DFT results

r2SCAN+rVV10 gives the reaction [C4H9S]* + MoCl5 → Cl* + [C4H9S]MoCl4 at a full inhibitor layer of butanethiol (bound by BuSH → C4H9S* + ½ H2; 5.3 per nm²) on W(110)-(2×1)-O (0.5 ML, threefold hollow sites) (A = 1.70 nm² per cell) (remark: not checked against measurements; a higher saddle may lie on the way; an inhibitor lifts off the surface, over an unknown barrier; from a constrained structure, not a true saddle) a transition-state energy relative to the separated reactants of 0.03 eV.

optB88-vdW//r2SCAN+rVV10 predicts that the reaction [C6H17N2Si]* + Ru(acac)2(CO)2 → [C6H17N2Si]Ru(acac)2(CO)* + CO (Ru(acac)2(CO)2 = bis(acetylacetonato)dicarbonylruthenium) at a full inhibitor layer of bis(dimethylamino)dimethylsilane (bound by SiMe2(NMe2)2 → SiC6H17N2* + ½ H2; 1.9 per nm²) on Ru (0001), bare (A = 1.57 nm² per cell) (remark: not checked against measurements; from a constrained structure, not a true saddle) has a transition-state energy relative to the separated reactants of 1.12 eV and an E$_{TS}$ − E$_{IS}$, with the adsorbed state as initial state (IS) of 2.09 eV.

optB88-vdW//r2SCAN+rVV10 predicts that the reaction AlHMe2 → AlHMe* + Me* (AlHMe2 = hydridodimethylaluminium) at a full inhibitor layer of butanethiol (bound by BuSH → C4H9S* + ½ H2; 6.1 per nm²) on bare Cu(111) (1.48 nm² cell) (remark: not checked against measurements; from a constrained structure, not a true saddle; the inhibitors move aside, over an unknown barrier; the top may be a constrained point on the way into the layer) has a transition-state energy relative to the separated reactants of 1.47 eV and a ΔE$_{TS}$ = E$_{TS}$(with inhibitor) − E$_{TS}$(without inhibitor), best site on each surface of 2.21 eV.

optB88-vdW//r2SCAN+rVV10 gives the reaction HfCl4 → HfCl3* + Cl* at a full inhibitor layer of FC6H4NH2 (bound by FC6H4NH2 + OH* → C6H5NF* + H2O; 3.3 per nm²), less one molecule per cell, on amorphous HfO$_{2}$ surface with an OH density of 6.7 nm⁻² (A = 1.19 nm² per cell) (remark: not checked against measurements; one patch of a glass that a learned potential made) a transition-state energy relative to the separated reactants of -1.40 eV, an E$_{TS}$ − E$_{IS}$, with the adsorbed state as initial state (IS) of 1.17 eV, a ΔE$_{TS}$ = E$_{TS}$(with inhibitor) − E$_{TS}$(without inhibitor), best site on each surface of 0.60 eV and a ΔE$_{rxn}$ (separated reactants → adsorbed products) of -1.67 eV.

r2SCAN+rVV10 gives the reaction O-H* + Ta(NtBu)(NMe2)3 → O-Ta(NtBu)(NMe2)2* + HNMe2 (Ta(NtBu)(NMe2)3 = (tert-butylimido)tris(dimethylamido)tantalum) at a full inhibitor layer of (dimethylamino)trimethylsilane (bound by SiMe3(NMe2) + H* → SiC3H9* + C2H7N; 2.8 per nm²) on amorphous SiO$_{2}$ surface with an OH density of 4.1 nm⁻² (A = 1.45 nm² per cell) (remark: not checked against measurements; from a constrained structure, not a true saddle; one patch of a glass that a learned potential made; the slab has a lower form) a transition-state energy relative to the separated reactants of 1.25 eV, an E$_{TS}$ − E$_{IS}$, with the adsorbed state as initial state (IS) of 1.92 eV and a ΔE$_{TS}$ = E$_{TS}$(with inhibitor) − E$_{TS}$(without inhibitor), best site on each surface of 2.49 eV.

rev-vdW-DF2//r2SCAN+rVV10 predicts that the reaction [C6H6N]* + HfCl4 → Cl* + [C6H6N]HfCl3 at a full inhibitor layer of aniline (bound by aniline + OH* → C6H6N* + H2O; 3.3 per nm²) on OH-terminated hexagonal La$_{2}$O$_{3}$(0001) at a coverage of 10.0 OH nm⁻² (A = 1.20 nm² per cell) (remark: not checked against measurements; from a constrained structure, not a true saddle; the constraint may raise the top; the products lie above the transition state; the slab has a lower form; the surface has many forms, and lower ones may exist) has a transition-state energy relative to the separated reactants of -0.12 eV.

r2SCAN+rVV10 gives the reaction Ru(chd)(CO)3 → Ru(chd)(CO)2* + CO* (Ru(chd)(CO)3 = tricarbonyl(1,3-cyclohexadiene)ruthenium) at a full inhibitor layer of 3-hexyne (bound by hexyne → C6H9* + ½ H2; 2.8 per nm²) on clean TiN (100) facet (A = 1.78 nm² per cell) (remark: not checked against measurements; from a constrained structure, not a true saddle) a transition-state energy relative to the separated reactants of 0.64 eV, an E$_{TS}$ − E$_{IS}$, with the adsorbed state as initial state (IS) of 1.22 eV and a ΔE$_{TS}$ = E$_{TS}$(with inhibitor) − E$_{TS}$(without inhibitor), best site on each surface of 1.57 eV.

r2SCAN+rVV10 predicts that the reaction Ru(PhEt)* + H2 → Ru(PhEt)(H2) (which leaves the surface, with the co-reactant's H-H bond parted) on amorphous Si3N4 with 4.3 NH2 and 4.3 NH per nm², carrying the product of Ru(PhEt)(Et-chd) → Ru(PhEt)* + Et-chd (A = 1.16 nm² per cell) (remark: not checked against measurements; a higher saddle may lie on the way; a lower path may exist; a spin crossing wasn't calculated; its edge-sharing tetrahedra may be unusually reactive; its electronic state is in doubt; one patch of a glass that a learned potential made; the precursor's own reaction is doubtful; the reference surface relaxed to a lower form; the slab has a lower form; the surface rearranged as it relaxed) has a transition-state energy relative to the separated reactants of 0.37 eV.